With r2SCAN+rVV10, we obtain for UNbO4Cl2 (P-1) a bulk modulus of 35 GPa. Calculations on hexagonal BaCuBi (P63/mmc, hexagonal) with r2SCAN+rVV10 yield a bulk modulus of 45 GPa. With r2SCAN, we obtain for rhombohedral Pd2Sn3Bi (R3m, rhombohedral) a bulk modulus of 84 GPa. With r2SCAN+rVV10, we obtain for orthorhombic CsSbTeO6 (Imma, orthorhombic) a bulk modulus of 135 GPa. With r2SCAN+rVV10, we obtain for tetragonal KRu2As2 (I4/mmm, tetragonal) a bulk modulus of 50 GPa. Calculations on hexagonal MgPdSi (P-62m, hexagonal) with r2SCAN yield a bulk modulus of 118 GPa. With r2SCAN+rVV10, we obtain for monoclinic ordered Sn1.8Si3.2O6S4 (C2, monoclinic) a bulk modulus of 33 GPa. Calculations on orthorhombic TiSnSb (Fddd, orthorhombic) with r2SCAN yield a bulk modulus of 87 GPa. In experiments on CoO (Fm-3m), the bulk modulus is 191 GPa (halite, 298 K, isothermal). Calculations on cubic cobaltous oxide (Fm-3m, cubic) with r2SCAN+U yield a bulk modulus of 194 GPa. Calculations on trigonal KGdSc4S6 (P-3m1, trigonal) with r2SCAN yield a bulk modulus of 79 GPa. Calculations on CsInTe2 (I4/mcm) with r2SCAN+rVV10 yield a bulk modulus of 19 GPa. With PBE, we obtain for tetragonal Be3CO2N2 (P-4m2, tetragonal) a bulk modulus of 259 GPa.